At the r2SCAN meta-GGA level, Zn-doped polar orthorhombic ZrO2 (Pca2₁) with Zn on 3.12% of cation sites and charge-compensating vacancies on 1.56% of O sites ((111) film at +2% biaxial strain, one quasi-random Zr31ZnO63 cell, uniform polarization reversal through the tetragonal structure) (remark: the same calculation in r2SCAN+rVV10 missed its lab check; real films switch at far lower fields) shows an ideal coercive field from the steepest point of the switching energy profile, forward of 5.6 MV/cm and an Ec (intrinsic, max. path slope, backward) of 5.6 MV/cm.

According to r2SCAN meta-GGA, Mg-doped polar orthorhombic HfO2 (Pca2₁) with Mg on 6.25% of cation sites and charge-compensating vacancies on 3.12% of O sites ((001) film at -2% biaxial strain, one quasi-random Hf30Mg2O62 cell, uniform polarization reversal with oxygen crossing the cation planes, through Pbcm) (remark: the same calculation in r2SCAN+rVV10 missed its lab check; real films switch at far lower fields) has an ideal coercive field from the steepest point of the switching energy profile, forward of 27.2 MV/cm and an Ec (intrinsic, max. path slope, backward) of 16.4 MV/cm.

At the DFT-LDA level, wurtzite ZnO with La on 8.33% of the cation sites and compensating vacancies on 4.17% of the cation sites (stress-free, one quasi-random Zn42La4O48 cell, uniform polarization reversal through the layered hexagonal structure) (remark: the same calculation in r2SCAN+rVV10 missed its lab check; real films switch at far lower fields) shows an ideal coercive field from the steepest point of the switching energy profile, forward of 16.1 MV/cm and an Ec (intrinsic, max. path slope, backward) of 13.7 MV/cm.

According to DFT (PBEsol), wz-ZnO:Li,B with 4.17% Li and 4.17% B as percentages of all cation sites (stress-free, one quasi-random Zn44Li2B2O48 cell, uniform polarization reversal through the layered hexagonal structure) (remark: the same calculation in r2SCAN+rVV10 missed its lab check; real films switch at far lower fields) has an ideal coercive field from the steepest point of the switching energy profile, forward of 22.5 MV/cm and an Ec (intrinsic, max. path slope, backward) of 21.3 MV/cm.

According to r2SCAN+rVV10, orthorhombic (oIII, Pca2_1) Hf0.5Zr0.5O2 with 1.56% of its oxygen sites left vacant without charge compensation ((111) film at -2% biaxial strain, one quasi-random Hf16Zr16O63 cell, uniform polarization reversal with oxygen crossing the cation planes, through Pbcm) (remark: this method missed its lab check; real films switch at far lower fields) has an ideal coercive field from the steepest point of the switching energy profile, forward of 14.0 MV/cm and an Ec (intrinsic, max. path slope, backward) of 13.8 MV/cm.

According to DFT (PBEsol), polar orthorhombic (Pca21) Hf0.5Zr0.5O2 ((011) film at +2% biaxial strain, one quasi-random Hf16Zr16O64 cell, uniform polarization reversal through the tetragonal structure) (remark: the same calculation in r2SCAN+rVV10 missed its lab check; the tetragonal structure is distorted; real films switch at far lower fields) has an ideal coercive field from the steepest point of the switching energy profile, forward of 12.9 MV/cm and an Ec (intrinsic, max. path slope, backward) of 12.9 MV/cm.

According to DFT (PBEsol), wurtzite AlN with Mg on 16.7% of the cation sites and Si on 16.7% of the cation sites ((0001) film at -3% biaxial strain, one quasi-random Al32Mg8Si8N48 cell, uniform polarization reversal through the layered hexagonal structure) (remark: the same calculation in r2SCAN+rVV10 missed its lab check; real films switch at far lower fields) has an ideal coercive field from the steepest point of the switching energy profile, forward of 49.6 MV/cm and an Ec (intrinsic, max. path slope, backward) of 50.7 MV/cm.

At the r2SCAN+rVV10 level, polar orthorhombic HfO2 (space group Pca2_1) with 6.25% of the cations replaced by Si and 6.25% by Ti (stress-free, one quasi-random Hf28Si2Ti2O64 cell, uniform polarization reversal with the polar and spacer layers swapping roles) (remark: this method missed its lab check; the polar phase is strongly distorted; real films switch at far lower fields) shows an ideal coercive field from the steepest point of the switching energy profile, forward of 7.0 MV/cm and an Ec (intrinsic, max. path slope, backward) of 6.1 MV/cm.